According to GGA-PBEsol, trigonal ordered Cd0.5Hg0.5S0.5Te0.5 (space group #156) has a mean atomic volume of 30 Å3/atom.
According to LDA, a 2D sheet of bismuth oxyiodide (BiOI) (+1% uniaxial strain along a shortest lattice vector) has a conduction band minimum below the vacuum level of 4.9 eV.
According to r²SCAN, Cd2MoSiO6 (space group Fm-3m) (remark: doubtful: it includes the strain energy of another functional's geometry) has a ΔE_f of -1.8 eV per atom.
According to GGA-PBEsol, rhombohedral AlB4N5 (space group #160) (+2% biaxial strain in the (10-10) plane, other dimensions held) has a mean nearest-neighbor separation of 1.592 Å, a shortest N–neighbor distance in the first coordination shell of 1.550 Å and a distance from nitrogen to the furthest atom in its first coordination sphere of 1.655 Å.